Computed values

Formula & System & Method & Remark & Result \\
\hline
SiH₂ on p(2×2)-O/Ru(0001), 0.25 ML O in hcp hollows & coverage 0.99 per nm², intact & RPBE & not checked against measurements; a bond of the surface opens & adsorption energy E_ads (negative = exothermic) -3.71 eV \\
Al(N(CH₃)₂)(CH₃)₂ on the Al-terminated Al₃Ta(110) surface & - & RPBE//rev-vdW-DF2 & the same calculation in rev-vdW-DF2 missed its lab check; some starts fell apart, so it may be short-lived & E_ads (negative if bound) -0.69 eV; formation energy referenced to solid Al and gas-phase CH₄, NH₃ and H₂ 2.71 eV \\
HfCl₄ on 4H-polytype SiC(0001) whose top Si atoms each carry one H & coverage 1.02 per nm², intact & RPA@PBEsol//r2SCAN+rVV10 & not checked against measurements & adsorption energy E_ads (negative = exothermic) -0.25 eV \\
atomic O adsorbed on amorphous HfO2 with 6.7 F per nm² & coverage 0.84 per nm² & HSE06-D3//r2SCAN+rVV10 & not checked against measurements; one small patch, and a learned potential made the glass; the surface is metastable, as it has a lower form; a bond of the surface opens & adsorption energy E_ads (negative = exothermic) -2.24 eV; E_ads (vs. ½ O₂) 0.47 eV \\
CH₂CO adsorbed on the Rh (111) facet & - & r2SCAN+rVV10//rev-vdW-DF2 & the same calculation in rev-vdW-DF2 missed its lab check; the slab's lower magnetic state isn't used & E_ads (negative if bound) -2.08 eV; reaction energy to form it from the gases CH₄, H₂O and H₂ 2.21 eV \\
Al(NMe2)3 adsorbed on hydroxylated α-Al2O3(0001), with 15.3 bridging OH per nm² & coverage 0.73 per nm², intact & ωB97M-V//r2SCAN+rVV10 & not checked against measurements; counts from the monomer, though the vapour can be largely dimers & adsorption energy E_ads (negative = exothermic) -1.87 eV \\
AlMeCl2 adsorbed on α-quartz SiO2(0001) with 9.7 geminal silanols per nm² & coverage 0.70 per nm², intact & ωB97M-V//r2SCAN+rVV10 & the same calculation in r2SCAN+rVV10 missed its lab check; counts from the monomer, though the vapour can be largely dimers & adsorption energy E_ads (negative = exothermic) -1.49 eV \\
CH₂CCCCH₂ on the Sc/Si-terminated ScSi(010) surface (c < a < b setting) & - & RPBE//rev-vdW-DF2 & the same calculation in rev-vdW-DF2 missed its lab check & E_ads (negative if bound) -2.21 eV; E_f (vs. CH₄(g), H₂(g)) 7.20 eV \\